Computed values

r2SCAN+rVV10 gives F-43m TbNiSb(100) on Fm-3m ScN(100) a work of separation of 1.31 J/m², a shortest distance across of 1.86 Å and an interface dipole of 0.29 eV.

r2SCAN+rVV10 with HSE06 band edges predicts that a rhombohedral CaSnF6(01-12)/orthorhombic Zn2SnO4(101) [spinel (111)] stack has a valence offset (film less substrate) of -3.59 eV and a conduction offset (film less substrate) of 1.56 eV.

r2SCAN gives RuZn3 deposited on Ge(001) an interface energy of 0.95 J/m².

HSE06 gives B in place of Si at the interface of TiN(001) on Si(001) (1.35×10¹⁴ per cm²) (remark: an idealized interface; the same calculation in r2SCAN failed its lab check) an energy relative to the main interface site (in place of Si, in the interior of Si) of 0.71 eV, an energy relative to the main interface site (in place of Si, in the third atomic layer of Si) of 0.19 eV, an energy relative to the main interface site (in place of Si, in the second atomic layer of Si) of 0.00 eV and an energy relative to the main interface site (in place of Si, in the first atomic layer of Si) of 0.11 eV.